Task: estimate the r2SCAN molecular dynamics result for the recoil ejection of Mg from the surface of fluorinated MgO(111), with 13.1 bridging F per nm² (kick along the outward normal to the Mg atom, which has 3 Mg-O and 3 Mg-F bonds to the surface and lies 0.96 Å below the highest atom, 0.91 nm² cell at 0 K) (remark: not checked against measurements; it probably has to squeeze past another atom; from the kinematics of one elastic head-on hit from behind, so not a sputtering threshold).
Answer: minimum He ion energy to give the threshold recoil 32.9 eV, minimum Ne ion energy to give the threshold recoil 16.1 eV, minimum Ar ion energy to give the threshold recoil 17.0 eV, minimum Kr ion energy to give the threshold recoil 22.9 eV, minimum Xe ion energy to give the threshold recoil 30.3 eV and minimum electron energy to give the threshold recoil 154 keV

Task: estimate the r²SCAN result for an In atom (bonded to 5 O; 3.91 Å from the defect) at an O vacancy holding one H (charge +1; as H on metal; the missing O was bonded to 1 In and 3 Zn; nearest metals Zn at 1.8 Å, Zn at 2.0 Å, In at 2.4 Å, Zn at 2.5 Å and Zn at 3.0 Å) in a-InZnO (In:Zn = 1:3) (remark: such values missed their lab check, which had only other elements; a learned potential made the glass).
Answer: quadrupole coupling C_Q of ¹¹⁵In 287 MHz and field-gradient asymmetry η 0.83

Task: estimate the DD-r2SCAN + one-dimensional multiphonon theory with HSE06 coupling result for Os on Ga's site in zinc-blende GaAs [F-43m] (net spin 1 μB at charge 0 and 2 μB at charge -1) (remark: the spin is unsure; other routes probably dominate; such values missed their lab check badly, and real capture can be far faster).
Answer: direct multiphonon capture cross-section at 300 K (electron capture at charge 0) 1.6e-19 cm²

Q: What does PBEsol on r2SCAN geometries give for iridium-site germanium in tetragonal IrO$_{2}$ [#136] (remark: not checked against measurements)?
A: The solution energy (against bulk Ge and bulk Ir) is -2.22 eV.

Q: What does r2SCAN ΔSCF on r2SCAN+rVV10 geometries give for a Mg atom (bonded to 3 C, and to 3 Co of the surface) of intact adsorbed MgCp2 on bare Co(0001) (coverage 1.19 per nm²) (remark: its lab check passed, but had no case like this; partly dissociated, with a bond stretched by over 18%; its calibration, in a metal, may not carry over; at best metastable, as a reacted form is lower)?
A: The core-level Mg 2p3/2 binding energy (from the Fermi level, calibrated to one measured line) is 50.14 eV.

Q: What does r²SCAN give for iron interstitial migration in monoclinic ZrO$_{2}$ [#14] (path: the lowest for long-range travel within one plane, charge 0) (remark: the supercell may bias an open shell's anisotropy; not checked against measurements)?
A: The lowest principal value of the saddle's elastic dipole less the ground state's orientation average (positive if it expands the crystal) is -2.4 eV, the middle principal value of the saddle's elastic dipole less the ground state's orientation average (positive if it expands the crystal) is 12.7 eV and the highest principal value of the saddle's elastic dipole less the ground state's orientation average (positive if it expands the crystal) is 17.1 eV.

Task: estimate the r²SCAN result for an O atom (bonded to 3 In; 3.54 Å from the defect) at an O vacancy (charge +2; the missing O was bonded to 4 In; nearest metals In at 2.3 Å, In at 2.7 Å, In at 2.7 Å, In at 2.8 Å and In at 3.4 Å) in a-InZnO (In:Zn = 5:1) (remark: such values missed their lab check; a learned potential made the glass).
Answer: quadrupole coupling C_Q of ¹⁷O 4.15 MHz and field-gradient asymmetry η 0.71

Q: What does rev-vdW-DF2//r2SCAN+rVV10 give for the etch step (*Si)3Si• + XeF2(g) → (*Si)3SiF + XeF(g) (the dangling bond taking F from XeF2) on Si(111), with one H on each top Si atom (1.15 nm² cell) (remark: not checked against measurements; other bonds change too)?
A: The reaction energy (from the separated reactants to the separated products) is -2.98 eV and the desorption energy of the gaseous product is 2.61 eV.

Q: What does LAK on r2SCAN geometries give for Ge (Fd-3m) with Ti on 0.781% of the Ge sites (3.4×10²⁰ cm⁻³) (periodic array of neutral dopants, at the undoped r2SCAN lattice, no spin-orbit coupling, conduction band edge taken at L) (remark: not checked against measurements)?
A: The shift on doping of the lowest level into which the conduction band edge splits is 0.015 eV, the spectral weight of the lowest level into which the conduction band edge splits is 83 %, the shift on doping of the second-lowest level into which the conduction band edge splits is 0.138 eV and the spectral weight of the second-lowest level into which the conduction band edge splits is 11 %.

Task: estimate the r2SCAN+rVV10//rev-vdW-DF2 result for Ru(PhEt)(chd) adsorbed on Ru(0001) precovered with 7.5 CO per nm² (1.59 nm² cell, PhEt: ethylbenzene, chd: 1,3-cyclohexadiene) (remark: the same calculation in rev-vdW-DF2 missed its lab check on clean surfaces).
Answer: adsorption energy (negative if bound) -2.35 eV and change in adsorption energy from the clean surface (positive if weaker) 0.04 eV

Q: What does rev-vdW-DF2 give for interstitial N in the Nb(110) subsurface (1.6 N atoms/nm², lowest-energy site within 2.15 Å below the surface)?
A: The largest displacement of a host atom is 0.60 Å and the strain energy of the host lattice is 0.92 eV.

Task: estimate the HISS result for Li on Al's site in wurtzite AlN [P63mc] (net spin 3 μB at charge +1 and 2 μB at charge 0, in a metastable form at charge 0) (remark: the spin is unsure; such values missed their lab check).
Answer: relaxation energy (charge +1, from the geometry of charge 0) 0.93 eV, Huang Rhys factor (charge +1, from the geometry of charge 0) 14, effective phonon energy (charge +1, along the +1/0 configuration coordinate) 58 meV, relaxation energy (charge 0, from the geometry of charge +1) 0.99 eV, Huang Rhys factor (charge 0, from the geometry of charge +1) 14 and effective phonon energy (charge 0, along the +1/0 configuration coordinate) 64 meV

Task: estimate the r2SCAN+rVV10 result for the band of the C-H stretch of CH2 bonded to C and N (the 2nd highest in wavenumber of 3 such; one mode per cell) at the reacting site after the step O-H* + SiMe3(NC4H8) → O-SiMe2(NC4H8)* + CH4 on amorphous SiO$_{2}$ surface model (OH coverage = 4.1 nm⁻²) (cell area 1.5 nm²) (remark: one small patch, and a learned potential made the glass; the product may have lower forms).
Answer: mean length of the stretching bonds 1.096 Å and Cartesian force constant between the bond's two atoms (along the bond) 29.0 eV/Å²

Task: estimate the HSE result for an O vacancy near the interface of Hf0.5Zr0.5O2/SiO2 on Si(001) (0.9 Å into the amorphous SiO2 from interface 2, the first interface of SiO2 with Hf0.5Zr0.5O2, at a site bonded to 1 Si + 1 Zr) (remark: one site in one model).
Answer: net spin moment (charge state +2) 0.00 μB and shortest distance across the vacancy, Si-Zr (charge state +2) 5.33 Å

Task: estimate the ωB97M-V//ωB97X-D3(BJ) result for the reaction of SiH$_{2}$I$_{2}$ with (CH$_{3}$)$_{3}$CNH$_{2}$ to form SiH$_{2}$INHC(CH$_{3}$)$_{3}$ and HI in the gas phase (remark: this method missed its lab check on activation energies; the saddle lies below the separated products).
Answer: activation enthalpy at 298 K (from separated reactants, singlet path) -1.5 kJ/mol

Task: estimate the HSE06-D3(BJ)//r2SCAN+rVV10 result for the reaction O-H* + Zn(acac)2 → O-Zn(acac)* + Hacac (first ligand exchange) on hydroxylated wurtzite ZnO(0001), with 5.6 bridging OH per nm² (1.08 nm² cell) (remark: r2SCAN+rVV10 missed its lab check on barriers; the polar slab has an unscreened field).
Answer: overall barrier (largest rise from any state to a later one, desorption included) 1.97 eV